First-principles data

4H-SiC, Hf_C defect, site 2b, first coordination shell 4 × Si, average site–Si distance 1.88 Å by r²SCAN → d_min(Hf–C), q = +3 2.18 Å, off-center displacement of Hf (charge state +3) 1.54 Å, d_min(Hf–C), q = +2 2.18 Å, off-center displacement of Hf (charge state +2) 1.50 Å, d_min(Hf–C), q = +1 2.23 Å, off-center displacement of Hf (charge state +1) 1.45 Å